DFT results

a-InGaZnO4 (cooling rate 3 K/ps), In atom (neighbours O at 2.05, 2.07, 2.13, 2.30, 2.39 and 2.51 Å; nearest metal Zn at 2.94 Å; 2.57 Å from the defect) at an O vacancy (charge +2; the missing O was bonded to 3 In; nearest metals In at 2.3 Å, In at 2.6 Å, In at 2.7 Å, Ga at 2.8 Å and Ga at 3.1 Å) | DFT-r2SCAN (remark: such values missed their lab check, which had only other elements; a learned potential made the glass; the sign means little, as η is near 1) | ¹¹⁵In nuclear quadrupole coupling constant (C_Q) 355 MHz | EFG asymmetry parameter η 0.94